Simulation summary

Q: What does DFT (PBEsol) give for interstitial Ca in cubic BAs [F-43m] (in the lowest form on its migration path) (remark: not checked against measurements)?
A: The diagonal component of the isotropic elastic dipole tensor, P11 = P22 = P33 (charge state +2, EF at VBM, positive for lattice expansion) is 24.6 eV.

Q: What does BEEF-vdW on rev-vdW-DF2 geometries give for an ordered monolayer of the thiol C6H6S (R-SH → RS* + ½ H2, R = phenyl) on bare WC(0001), ending in W (remark: this kind of calculation missed its lab check; at one density or more, a ring has leant over, and binds through its carbons)?
A: The optimal packing density among 3.42, 3.9 and 4.55 (lowest energy per molecule) is 4.55 molecules/nm².

Task: estimate the DFT (r2SCAN) result for the point defect Zr(Si) in RhSi [No. 62] (remark: not checked against measurements).
Answer: dissolution energy of Zr with elemental bulk Zr and Si as reference states 1.47 eV

Task: estimate the ωB97M-V/SMD//B3LYP-D4 result for the breaking of the Si-Ge bond in a cluster model of SiGe, Si(SiH3)2(OH)-GeH3, on reaction with HF2⁻ in the aqueous phase (3 additional explicit H₂O, etchant at 1 mol L⁻¹, associative reaction path) (remark: this method missed its lab check; ωB97M-V's barriers for Ge and SiGe are far above those from measured etch rates).
Answer: effective activation Gibbs energy at 25 °C (maximum rise above the lowest preceding minimum, reactants included) 49.3 kJ/mol, log10(k_Eyring/s⁻¹) per bond at 25 °C with 1 mol/L etchant 4.2 and log k2 (Eyring, per bond, k2 in M⁻¹ s⁻¹, 25 °C, infinite dilution) 4.2

Task: estimate the DD-PBE0 on HSE06 geometries result for the P(C)–Ti(Si) pair in 4H-SiC (4H polytype, charge 0, spin 1/2, on the quasi-cubic site of C and the quasi-cubic site of Si, about Cs symmetry, nucleus: Si with 4 C at 1.84 to 1.94 Å, 2.69 Å from the atom with the most spin, mean of 2 alike) (remark: not fully relaxed; the isotropic part lacks core polarization).
Answer: ²⁹Si isotropic hf coupling (Axx + Ayy + Azz)/3 -20.1 MHz and b(²⁹Si) (A∥ = a + 2b) -0.85 MHz

Q: What does r²SCAN with semicore states give for an In atom (bonded to 4 O at 1.99 to 2.10 Å) in a-In–Ga–Zn–O with cation ratio In:Ga:Zn = 2:1:2 (sample 7, generated by quenching, no defect introduced) (remark: such values missed their lab check, which had only other elements; a learned potential made the glass)?
A: The ¹¹⁵In NMR quadrupolar coupling parameter C_Q is -321 MHz.

Task: estimate the DFT (PBEsol) result for the band of the antisymmetric Si-N stretch of NH bonded to two Si (one mode per cell) on amorphous Si3N4 with 4.3 F and 4.3 NH per nm² (1.2 nm² cell) (remark: not checked against measurements; one small patch, and a learned potential made the glass).
Answer: surface-normal component of the infrared intensity per cell 0.2 km/mol

Task: estimate the G0W0@ωB97X-D3(BJ)//ωB97X-D3(BJ) result for gaseous WO2(OMe) (name: methoxodioxotungsten) (remark: not checked against measurements).
Answer: BE of occupied level 7 (levels counted from the highest, degeneracies grouped) 13.3 eV, BE of occupied level 8 (levels counted from the highest, degeneracies grouped) 13.9 eV, BE of occupied level 9 (levels counted from the highest, degeneracies grouped) 14.1 eV, BE of occupied level 10 (levels counted from the highest, degeneracies grouped) 16.7 eV, BE of occupied level 11 (levels counted from the highest, degeneracies grouped) 17.3 eV and BE of occupied level 12 (levels counted from the highest, degeneracies grouped) 23.4 eV

Q: What does DFT (LDA) give for antipolar orthorhombic (Pbca) Hf0.75Zr0.25O2 with Ba on 6.25% of the cation sites and compensating vacancies on 3.12% of the O sites (stress-free, one quasi-random Hf23Zr7Ba2O62 cell) (remark: not checked against measurements)?
A: The shortest lattice parameter of the pseudocubic cell is 4.952 Å, the median of the three pseudocubic lattice parameters is 5.067 Å and the longest pseudocubic lattice parameter is 5.229 Å.

Task: estimate the r²SCAN-D4/SMD//B3LYP-D4 result for the aqueous cleavage of the Si-Si bond of SiH2(SiH3)-SiH3 (a cluster model of silicon) by HF2⁻ (6 further explicit waters, etchant at 1 mol/L, associative path) (remark: this method missed its lab check; in ωB97M-V/SMD it lies below a neighboring minimum, so is no barrier from that side).
Answer: Gibbs energy ΔG of the 2-fold H-transfer transition state TS4 referenced to the separate reactants at 25 °C 101.9 kJ/mol

Q: What does harmonic transition-state theory on r²SCAN+rVV10//rev-vdW-DF2 give for the reaction CH2* → CH* + H* on Al/Ir-terminated IrAl(110) precovered with 5.9 Al(CH3) per nm² (1.02 nm² cell) (remark: the same calculation in rev-vdW-DF2 missed its lab check on clean surfaces' barriers; the layer rearranges into a higher form than its reference, and a lower one may exist; may be too fast, as any rise to the separated fragments isn't counted)?
A: The log10 of the forward rate constant in s⁻¹ at 200 °C is 6.9, the log10 of the forward rate constant in s⁻¹ at 300 °C is 8.0 and the log10 of the forward rate constant in s⁻¹ at 400 °C is 8.8.

Q: What does r²SCAN+rVV10 give for the etch step *MoI + *I → MoI2(g) (the Mo is an adatom, and takes I from the terrace) on (110) surface of molybdenum carrying 0.9 I per nm² on the terrace (1.12 nm² surface cell) (remark: not checked against measurements; a higher saddle may lie on the way)?
A: The reaction barrier is 0.30 eV and the transition-state energy relative to the adsorbed products is 0.14 eV.